DFT results

TiMoSeTe₃ (C2/m), 2D slab, 2 layers | TM | WF: 5.27 eV
PtNi₂, (010)-oriented film, about 11 Å thick, with Pd for the outermost Ni | LDA | WF: 5.68 eV
HfZr₂S₃Se₃, As(S) in a sheet, 1 in 12 | PBEsol (remark: doubtful) | WF: 5.97 eV
Zr3TaSe8 (C2/m), sheet, 1 layer | HSE06+D3(BJ) | WF: 5.09 eV
FeAl₆Ge₂(10-10) surface (P-62m), 11.7 Å film | WC | WF: 3.92 eV
SrLaCu₂As₂(11-20) surface (P-3m1), 4.2 Å film | PBEsol | WF: 3.09 eV
RuCo₂Al, (110)-oriented film, about 8 Å thick, with Pt for the outermost Al | HSE06 (remark: doubtful) | WF: 4.91 eV
CrTiHfN₃(11-20) surface (P3m1), 9.2 Å film | HSE03 (remark: not the ground state; doubtful: this k-mesh is coarse for a metal) | WF: 3.08 eV
ScHfZr₂(001) surface (Pnma), 12.8 Å film | PBEsol | WF: 3.22 eV
Mg₃IrAu₂(110) surface (P4/mmm), 8.8 Å film | HSE03 | WF: 4.21 eV
marcasite-type NiSe₂(001) surface (Pnnm), 7.3 Å film | PBEsol | WF: 4.85 eV
NpS2 (P4/nmm), (001) surface, 22.4 Å film | LDA | WF: 4.69 eV
RbEuS₂(11-20) surface (R-3m), 6.2 Å film | PBEsol | WF: 3.93 eV
Sc₂FeIn(110) surface (P4/mmm), 6.7 Å film | PBEsol+SOC | WF: 3.91 eV
LaAuIn (Pnma), (110) surface, 8.1 Å film | HSE06 | WF: 3.27 eV
Mg₂Sc₂Zr(101) surface (I4/mmm), 9.5 Å film | HSE06 | WF: 3.41 eV
Ti₂WCu₄Al(100) surface (P2₁/m), 11.6 Å film | r2SCAN+SOC | WF: 3.34 eV
Ta₃Al(001) surface (Cmcm), 7.0 Å film | r2SCAN+SOC | WF: 4.77 eV
TiPd, (100) film, about 11 Å thick, with Ni for the outermost Pd | optB88-vdW | WF: 4.26 eV
LaCuZnGa₂(100) surface (I-4m2), 8.5 Å film | PBEsol | WF: 3.69 eV
RuB₂, (100)-oriented film, about 10 Å thick | r2SCAN+rVV10 | WF: 5.08 eV
RhCoCuAl3 (Amm2), (010) surface, 6.2 Å film | r2SCAN | WF: 4.81 eV
NbNi₃(10-10) surface (P6₃/mmc), 8.8 Å film | PBEsol | WF: 4.55 eV
Hf₂TiCrC₄(010) surface (C2/m), 6.3 Å film | PBEsol | WF: 3.57 eV